rhombohedral CdInPS in #160 / r2SCAN+rVV10 / compliances at 0 K (S11 + S12): 8.12 1/TPa / compliances at 0 K (S13): -3.01 1/TPa / compliances at 0 K (S33): 11.1 1/TPa